{"compound": "ordered ZrS₁.₅Se₀.₅", "space_group": "P3m1", "system": "neutral antisite Se on the S sublattice (Se_S) (site 3 of 3), 54-atom cell, from the pure elements", "method": "optB88-vdW", "remark": "doubtful: it includes the strain energy of another functional's geometry", "defect formation enthalpy ΔHf [eV]": 0.66}
{"compound": "Sn₃SSe₅", "system": "neutral Se vacancy defect (v_Se) (site 1 of 5) in a sheet, 27-atom cell, from the pure elements", "method": "PBEsol", "defect formation enthalpy ΔHf [eV]": 1.25}
{"compound": "W2Mo2Se7Te", "space_group": "Pm", "system": "neutral Te-on-Se antisite (site 6 of 7), 24-atom cell, from the pure elements", "method": "PBE+D3(BJ)", "defect formation enthalpy ΔHf [eV]": 0.81}
{"compound": "ordered Si₀.₅Ge₀.₃₇₅Sn₀.₁₂₅", "space_group": "P3m1", "system": "neutral Sn vacancy defect (v_Sn), 32-atom cell, from the pure elements", "method": "PBE", "defect formation enthalpy ΔHf [eV]": 1.33}
{"compound": "ordered GaTe₀.₂₅Se₀.₅S₀.₂₅", "space_group": "P3m1", "system": "neutral Te vacancy defect (v_Te), 32-atom cell, from the pure elements", "method": "PBE+D3(BJ)", "remark": "doubtful", "defect formation enthalpy ΔHf [eV]": 1.70}
{"compound": "GaAl5N6", "space_group": "P31m", "system": "neutral Ga-on-N antisite (site 1 of 3), 36-atom cell, from the pure elements", "method": "PBE", "defect formation enthalpy ΔHf [eV]": 9.78}
{"compound": "ordered MoS₀.₅Se₁.₅", "space_group": "P3̄m1", "system": "neutral S vacancy defect (v_S), 36-atom cell, from the pure elements", "method": "LDA", "remark": "doubtful: it includes the strain energy of another functional's geometry", "defect formation enthalpy ΔHf [eV]": 3.69}
{"compound": "TaSi₃C₂Ge₂", "space_group": "Pm", "system": "neutral antisite Si on the Ge sublattice (Si_Ge) (2-fold site), 32-atom cell, from the pure elements", "method": "PET-OMAD-S (machine-learned potential)", "defect formation enthalpy ΔHf [eV]": 0.11}
{"compound": "Au₂O₃", "space_group": "Fdd2", "system": "neutral O vacancy defect (v_O) (2-fold site), 30-atom cell, Au-rich", "method": "AM05", "remark": "doubtful: it includes the strain energy of another functional's geometry", "defect formation enthalpy ΔHf [eV]": 0.69}
{"compound": "NbWMo₂S₈", "space_group": "Pmm2", "system": "neutral Li interstitial (Liᵢ), 24-atom cell, from the pure elements", "method": "rev-vdW-DF2", "remark": "doubtful: the cells may differ in a second way, such as a distortion that only some of them made, so their differences needn't come from the stated change", "defect formation enthalpy ΔHf [eV]": -2.06}
{"compound": "LaB4C2", "space_group": "P4/mmm", "system": "neutral B vacancy, 28-atom cell, from the pure elements", "method": "LDA", "defect formation enthalpy ΔHf [eV]": -0.65}
{"compound": "CuZnS₂", "space_group": "P4̄m2", "system": "neutral S vacancy defect (v_S), 32-atom cell, from the pure elements", "method": "r2SCAN", "defect formation enthalpy ΔHf [eV]": 1.27}
{"compound": "InAl₂Sb₃", "space_group": "P3m1", "system": "neutral Cu interstitial (Cuᵢ), 24-atom cell, from the pure elements", "method": "MACE-MPA-0+D3(BJ) (machine-learned potential)", "defect formation enthalpy ΔHf [eV]": 1.15}
{"compound": "ZrN", "space_group": "P63/mmc", "system": "neutral Zr vacancy, 36-atom cell, N-rich", "method": "MACE-MPA-0 (machine-learned potential)", "defect formation enthalpy ΔHf [eV]": 0.36}
{"compound": "purple plague (AuAl2)", "space_group": "Fm-3m", "system": "neutral Al interstitial, 24-atom cell, Au-rich", "method": "PBE", "remark": "doubtful: it includes the strain energy of another functional's geometry", "defect formation enthalpy ΔHf [eV]": 2.26}
{"compound": "Ga2Al3P5", "space_group": "Imm2", "system": "neutral Ga-on-Al antisite (site 1 of 2), 30-atom cell, from the pure elements", "method": "PET-MAD-S 1.6+D3(BJ) (machine-learned potential)", "defect formation enthalpy ΔHf [eV]": 0.40}
{"compound": "TiTaMo₂Si₈", "space_group": "C222", "system": "neutral H interstitial (Hᵢ), 24-atom cell, from the pure elements", "method": "PBEsol", "defect formation enthalpy ΔHf [eV]": 1.01}
{"compound": "ordered Sn₀.₅Ge₀.₅Si₂N₄", "space_group": "R3m", "system": "neutral N vacancy defect (v_N) (next to 3 Si and 1 Sn), 28-atom cell, from the pure elements", "method": "WC", "remark": "doubtful: it includes the strain energy of another functional's geometry", "defect formation enthalpy ΔHf [eV]": 3.10}
{"compound": "ferroelectric orthorhombic ZrO₂", "system": "neutral O vacancy defect (v_O) (4-fold site), 24-atom cell, O-rich", "method": "PBEsol", "defect formation enthalpy ΔHf [eV]": 6.03}
{"compound": "MgLaGa", "space_group": "P31m", "system": "neutral Mg vacancy defect (v_Mg), 27-atom cell, from the pure elements", "method": "PBEsol", "defect formation enthalpy ΔHf [eV]": 1.54}
{"compound": "AgCuIn4", "space_group": "I422", "system": "neutral In-on-Cu antisite, 24-atom cell, from the pure elements", "method": "r2SCAN", "defect formation enthalpy ΔHf [eV]": 0.35}
{"compound": "HfTi3N4", "space_group": "C2/m", "system": "neutral Hf-on-Ti antisite (site 1 of 2), 32-atom cell, from the pure elements", "method": "r2SCAN", "remark": "doubtful: it includes the strain energy of another functional's geometry", "defect formation enthalpy ΔHf [eV]": 0.42}
{"compound": "Ga₅AlP₆", "space_group": "P1", "system": "neutral antisite P on the Ga sublattice (P_Ga) (site 5 of 5), 24-atom cell, from the pure elements", "method": "PBE", "defect formation enthalpy ΔHf [eV]": 2.59}
{"compound": "ordered Sc₀.₅In₀.₅N", "space_group": "R3̄m", "system": "neutral Sc vacancy defect (v_Sc), 32-atom cell, from the pure elements", "method": "PBE", "defect formation enthalpy ΔHf [eV]": 8.87}